Computed values

The etch step (*O)3Si(OCH3) + H2O(g) → (*O)3Si(OH) + CH3OH(g) (H2O replacing OCH3) on OCH3-terminated α-cristobalite SiO2(101) at 4.9 OCH3 nm⁻² (1.63 nm² supercell) was studied in transition-state theory on HSE06-D3(BJ)//r2SCAN+rVV10 (remark: r2SCAN+rVV10 missed its lab check on barriers), where its log₁₀ of the barrier-crossing rate (s⁻¹ per free site) from the gas phase at 25 °C and 1 Torr equals -17.8, its log₁₀ of the barrier-crossing rate (s⁻¹ per free site) from the gas phase at 250 °C and 1 Torr equals -9.4, its log₁₀ of the barrier-crossing rate (s⁻¹ per free site) from the gas phase at 600 °C and 1 Torr equals -4.9, its log10 of the rate constant in s⁻¹ for reaction from the adsorbed state at 25 °C equals -14.4, its log10 of the rate constant in s⁻¹ for reaction from the adsorbed state at 250 °C equals -3.5 and its log10 of the rate constant in s⁻¹ for reaction from the adsorbed state at 600 °C equals 2.2.